DFT results

At the DFT-r2SCAN level, FeRaLiF6 (space group P312, no. 149) shows a largest spin moment on one atom of 4.169 μB. According to DFT-PBEsol, FeYF6 (space group Fm-3m, no. 225) has a largest spin moment on one atom of 4.074 μB. According to DFT-HSE06, MnCaF6 (space group C2/m, no. 12) has a largest spin moment on one atom of 2.644 μB. At the DFT-HSE06 level, the (100) surface of Ba2Ag2CoO2Se2 (space group I4/mmm) (4.0 Å film) shows a largest spin moment on one atom of 2.589 μB.